{"compound": "NbNi2Zn", "space_group": "Fm-3m", "method": "revTPSS", "formation energy from the elements [eV atom⁻¹]": -0.23}
{"compound": "Ni2Be", "space_group": "I4/mmm", "method": "r²SCAN", "formation energy from the elements [eV atom⁻¹]": -0.28}
{"compound": "CdIn2GeN4", "space_group": "I-42m", "method": "r²SCAN", "formation energy from the elements [eV atom⁻¹]": -0.09}
{"compound": "Fe4Ru4AlSi7", "space_group": "P-43m", "method": "r²SCAN", "formation energy from the elements [eV atom⁻¹]": -0.43}
{"compound": "ordered NaSnBr1.5Cl1.5", "space_group": "R3", "method": "r²SCAN+rVV10", "formation energy from the elements [eV atom⁻¹]": -1.37}
{"compound": "InSbSeS2", "space_group": "Pnma", "method": "r²SCAN+rVV10", "formation energy from the elements [eV atom⁻¹]": -0.54}
{"compound": "δ-SrSiO3", "method": "r²SCAN", "formation energy from the elements [eV atom⁻¹]": -3.25, "measured": "SrSiO3 (C2/c): formation enthalpy -1633.9 kJ/mol, or -3.3868 eV/atom (298 K)"}
{"compound": "ordered InAs0.5P0.5", "space_group": "Pmn2_1", "method": "HSE", "formation energy from the elements [eV atom⁻¹]": -0.34}
{"compound": "IrSiS", "space_group": "P2_1/c", "method": "HSE", "formation energy from the elements [eV atom⁻¹]": -0.78}
{"compound": "Ti4C3N", "space_group": "R-3m", "method": "r²SCAN", "formation energy from the elements [eV atom⁻¹]": -1.25}
{"compound": "TaO", "space_group": "Pm-3m", "method": "r²SCAN", "formation energy from the elements [eV atom⁻¹]": -2.16}
{"compound": "K2Cu2(SeO3)3", "space_group": "P21/c", "method": "r²SCAN+U", "formation energy from the elements [eV atom⁻¹]": -1.19}
{"compound": "Ca2MgBi2", "space_group": "Pm", "method": "r²SCAN+rVV10", "formation energy from the elements [eV atom⁻¹]": -0.88}
{"compound": "Zr2Si3", "space_group": "Pmmn", "method": "r²SCAN", "formation energy from the elements [eV atom⁻¹]": -0.78}
{"compound": "Mg2MnTi3O8", "space_group": "R-3m", "method": "r²SCAN", "formation energy from the elements [eV atom⁻¹]": -2.96}
{"compound": "SrSn3S4", "space_group": "R3", "method": "r²SCANh", "formation energy from the elements [eV atom⁻¹]": -0.96}
{"compound": "Mn3Al4Si2C2", "space_group": "C2/c", "method": "r²SCAN", "formation energy from the elements [eV atom⁻¹]": -0.12}
{"compound": "ordered Mg0.5Cd0.5I2", "space_group": "R-3m", "method": "HSE06+D3", "formation energy from the elements [eV atom⁻¹]": -0.94}
{"compound": "Ca3HfAs2F4", "space_group": "P-3m1", "method": "r²SCAN", "formation energy from the elements [eV atom⁻¹]": -3.06}
{"compound": "SrSn3", "space_group": "R-3m", "method": "r²SCAN", "formation energy from the elements [eV atom⁻¹]": -0.42}
{"compound": "ZnInAl3As4Se", "space_group": "R3m", "method": "HSE", "formation energy from the elements [eV atom⁻¹]": -0.59}
{"compound": "NbTeSe4", "space_group": "P2_1/c", "method": "vdW-DF3-opt2", "formation energy from the elements [eV atom⁻¹]": -0.39}
{"compound": "Li3AgPb2Te4", "space_group": "P3m1", "method": "r²SCAN+rVV10", "formation energy from the elements [eV atom⁻¹]": -0.71}
{"compound": "Sc4TiC4", "space_group": "C2/m", "method": "r²SCAN", "formation energy from the elements [eV atom⁻¹]": -0.60}
{"compound": "FeCoNi2", "space_group": "F-43m", "method": "r²SCAN", "formation energy from the elements [eV atom⁻¹]": -0.02}
{"compound": "LaSbSiO6", "space_group": "P-6c2", "method": "r²SCAN", "formation energy from the elements [eV atom⁻¹]": -2.70}
{"compound": "BaNiO3", "space_group": "Pn-3", "method": "HSE", "formation energy from the elements [eV atom⁻¹]": -1.41}
{"compound": "MgAl2SiP4", "space_group": "Pmn2_1", "method": "r²SCAN+rVV10", "formation energy from the elements [eV atom⁻¹]": -0.62}
{"compound": "Pt2SiS6", "space_group": "C2/m", "method": "r²SCAN+rVV10", "formation energy from the elements [eV atom⁻¹]": -0.54}
{"compound": "NdHfSi4C2N5", "space_group": "Cc", "method": "r²SCAN", "formation energy from the elements [eV atom⁻¹]": -1.18}
{"compound": "CeMg2Si2-type BaPd2As2", "method": "r²SCAN", "formation energy from the elements [eV atom⁻¹]": -0.85}
{"compound": "TaOCl2", "space_group": "C2/m", "method": "r²SCAN+rVV10", "formation energy from the elements [eV atom⁻¹]": -2.16, "measured": "TaOCl2 (phase not stated): formation enthalpy -188 kcal/mol"}